DFT results

With harmonic transition-state theory on optB88-vdW//rev-vdW-DF2, we obtain for the transfer of one hydrogen atom from (CH₃)₂NNH₂* to the surface, leaving CH₃N(CH₂)NH₂*, on Ir(111) initially covered with 1.9 EtCp groups/nm² (supercell area of 1.61 nm²) (remark: the same calculation in rev-vdW-DF2 missed its lab check on clean surfaces' barriers; any barrier to entering the layer is left out; may be too fast, as any rise to the separated fragments isn't counted) a log10 of the reactive sticking probability at 300 °C, assuming no blocking by the layer of -0.3.
Calculations on the reaction Ru(C6H6)(chd)* → Ru(chd)* + C6H6* on Ru(10-15) precovered with 5.9 CO per nm² (1.69 nm² cell, chd: 1,3-cyclohexadiene) with harmonic transition-state theory on optB88-vdW//rev-vdW-DF2 (remark: the same calculation in rev-vdW-DF2 missed its lab check on clean surfaces' barriers; the barrier may be too high, as the path starts above the reactants' lowest state; any barrier to entering the layer is left out; may be too fast, as any rise to the separated fragments isn't counted) yield a log10 of the reactive sticking probability at 300 °C, assuming no blocking by the layer of 0.0.
With harmonic transition-state theory on optB88-vdW//rev-vdW-DF2, we obtain for the reaction MoCp(CO)2(NO)* → Mo(cyclo[CCHCHCHCH])(CO)2(NO)* + H* on Mo(110) precovered with 6.8 O per nm² (supercell area of 1.75 nm²) (remark: the same calculation in rev-vdW-DF2 missed its lab check on clean surfaces' barriers; the barrier may be too high, as the path starts above the reactants' lowest state; may be too fast, as any rise to the separated fragments isn't counted) a log10 of the reactive sticking probability at 300 °C, assuming no blocking by the layer of 0.0.
With harmonic transition-state theory on r2SCAN+rVV10//rev-vdW-DF2, we obtain for SiH₂I₂* → SiH₂I* + I* on Br-precovered, Si-terminated tetragonal MoSi₂(112) (6.5 Br/nm²) (supercell area of 1.24 nm²) (remark: the same calculation in rev-vdW-DF2 missed its lab check on clean surfaces' barriers; the layer has a lower arrangement that the search missed; the barrier may be too high, as the path starts above the reactants' lowest state; the surface itself rearranges; the layer rearranges into a higher form than its reference, and a lower one may exist) a log10 of the reactive sticking probability at 300 °C, assuming no blocking by the layer of -21.7.
Calculations on Al(CH₃)₂Cl_ad → Al(CH₃)Cl_ad + CH₃_ad on Br-precovered Al₃Ti(110) (Al-term., 8.6 Br_ad/nm²) (supercell area of 1.4 nm²) with harmonic transition-state theory on rev-vdW-DF2 (remark: this method missed its lab check on clean surfaces' barriers; the layer has a lower arrangement that the search missed; counts from the reactant's rearranged layer; the top may be too high, as its layer is in a higher form than the reactant's; may include a further rebuilding of the surface; a lower path, on which other bonds change too, may exist; only an estimate, as no saddle converged; may be too fast, as any rise to the separated fragments isn't counted) yield a log10 of the reactive sticking probability at 300 °C, assuming no blocking by the layer of -41.3.
Calculations on the reaction Ni(dmap)2* → Ni(CH3N(CH3)CH2C(CH3)O)(dmap)* + H* on Al/Ni-terminated NiAl(110) precovered with 4.9 Al(CH3) per nm² (1.64 nm² cell, dmap: 1-dimethylamino-2-propoxide) with harmonic transition-state theory on rev-vdW-DF2 (remark: this method missed its lab check on clean surfaces' barriers; the barrier may be too high, as the path starts above the reactants' lowest state; any barrier to entering the layer is left out) yield a log10 of the reactive sticking probability at 300 °C, assuming no blocking by the layer of -4.9.
Calculations on the reaction NiCp(NO)* → Ni(Cp)* + NO* on Ni/Si-terminated NiSi(111) precovered with 5.2 CH3 per nm² (1.16 nm² cell) with harmonic transition-state theory on RPBE//rev-vdW-DF2 (remark: the layer rearranges into a higher form than its reference, and a lower one may exist; may be too fast, as any rise to the separated fragments isn't counted) yield a log10 of the reactive sticking probability at 300 °C, assuming no blocking by the layer of -21.3.
With harmonic transition-state theory on optB88-vdW//rev-vdW-DF2, we obtain for SiH₂Cl₂(ads) → SiHCl₂(ads) + H(ads) on tetragonal WSi₂(112) (Si termination, Si precoverage 14.5 nm⁻²) (supercell area of 1.24 nm²) (remark: the same calculation in rev-vdW-DF2 missed its lab check on clean surfaces' barriers; the surface itself rearranges; the layer rearranges into a lower form than its reference; the search may have missed a lower arrangement of the layer) a log10 of the reaction probability per incident gas molecule at 300 °C of -1.0.
With harmonic transition-state theory on RPBE//rev-vdW-DF2, we obtain for the formation of Rh(CH₂CHCH₂)(CO)* and CO* from Rh(CH₂CHCH₂)(CO)₂* on the (111) facet of Rh already carrying 7.9 CO* per nm² (supercell area of 1.01 nm²) (remark: may be too fast, as any rise to the separated fragments isn't counted) a log10 of the reactive sticking probability at 300 °C, assuming no blocking by the layer of -15.8.
With harmonic transition-state theory on r2SCAN+rVV10//rev-vdW-DF2, we obtain for the reaction Si2Cl6* → 2 SiCl3* on Ni-terminated δ-Ni2Si(100) (axes b < a < c) precovered with 1.9 PF3 per nm² (supercell area of 1.05 nm²) (remark: the same calculation in rev-vdW-DF2 missed its lab check on clean surfaces' barriers; close to its periodic image, so may depend on the cell's size; any barrier to entering the layer is left out; only an estimate, as no saddle converged) a log10 of the reactive sticking probability at 300 °C, assuming no blocking by the layer of 0.0.
With harmonic transition-state theory on RPBE//rev-vdW-DF2, we obtain for the reaction Al(N(CH3)2)3* → Al(N(CH3)2)2* + N(CH3)2* on Al-terminated RuAl(100) precovered with 2.5 (Cp) per nm² (supercell area of 1.61 nm²) (remark: any barrier to entering the layer is left out; may be too fast, as any rise to the separated fragments isn't counted) a log10 of the reactive sticking probability at 300 °C, assuming no blocking by the layer of -29.0.
With harmonic transition-state theory on r2SCAN+rVV10//rev-vdW-DF2, we obtain for SiH₂Cl₂* → SiH₂Cl* + Cl* on Si-terminated CoSi₂(111) with 9.0 Cl nm⁻² preadsorbed (supercell area of 1.12 nm²) (remark: the same calculation in rev-vdW-DF2 missed its lab check on clean surfaces' barriers; the barrier may be too high, as the path starts above the reactants' lowest state; may include a further rebuilding of the surface) a log10 of the reactive sticking probability at 300 °C, assuming no blocking by the layer of -32.0.
With harmonic transition-state theory on optB88-vdW//rev-vdW-DF2, we obtain for the reaction TiI4* → TiI3* + I* on Al-terminated γ-TiAl(110) precovered with 8.8 CH3 per nm² (supercell area of 1.37 nm²) (remark: the same calculation in rev-vdW-DF2 missed its lab check on clean surfaces' barriers; the layer has a lower arrangement that the search missed; the surface itself rearranges; counts from the reactant's rearranged layer; the search may have missed a lower arrangement of the layer; may include a further rebuilding of the surface; the layer is metastable; any barrier to entering the layer is left out; may be too fast, as any rise to the separated fragments isn't counted; DFT didn't follow the whole path) a log10 of the reactive sticking probability at 300 °C, assuming no blocking by the layer of -1.9.